Computed values

Formula & Case & Functional & Remark & Surface-normal component of the infrared intensity per cell [km/mol] \\
\hline
H-passivated Si(001)-2×1 & band of the bend of SiH bonded to three Si (mixed with the rock of BH2 bonded to Ge and Si; the lower in wavenumber of 2 such; one mode per cell) at the reacting site after the step BH3(g) + H* → BH2* + H2(g) (at a surface Ge atom next to Si), 2.4 nm² cell & rev-vdW-DF2 & not checked against measurements; the product may have lower forms & 0.0 \\
OH-terminated α-cristobalite SiO$_{2}$(101) with 4.9 single Si-OH groups per nm² & band of the antisymmetric deformation of CH3 bonded to N (the higher in wavenumber of 2 such; 3 modes per cell) at the reacting site after the step O-Hf(C5H5)(NMe2)2* → O-HfH(C5H5)(NMe2)* + MeN=CH2 (earlier: HfCp(NMe2)3 binds at O-H and loses NMe2 as HNMe2), 1.6 nm² cell & r²SCAN+rVV10 & not checked against measurements; the product may have lower forms & 8.5 \\
β-Si$_{3}$N$_{4}$(0001) with NH$_{2}$ and NH coverages of 6.0 and 6.0 nm⁻² & band of the symmetric N-H stretch of weakly hydrogen-bonded NH2 bonded to Si (2 modes per cell) at the reacting site after the step N-H* + Si(nPr)Cl3 → N-Si(nPr)Cl2* + HCl, 1.5 nm² cell & DFT-PBEsol & not checked against measurements; the product may have lower forms & 2.6 \\